DFT results

DFT (PBE) gives Zn2SSe (P3m1) a unit-cell edge length a of 3.948 angstrom, a cell parameter along the c axis of 19.39 angstrom, a ρ of 4.603 g cm⁻³ and an average nearest-neighbour interatomic distance of 2.393 angstrom. DFT (PBEsol) gives tetragonal HfZr₂TiO₈ (P4̄2m) (-0.75% uniaxial strain along [001]) an elastic strain energy of 0.692 meV per atom and a uniaxial stress (tension positive) of -2.517 GPa.